Simulation summary

vdW-DF3-opt2 predicts that orthorhombic NbZrTa2N4 (space group Pmm2) has a density of states within about 0.2 eV of the Fermi level of 0.343 states/eV per atom.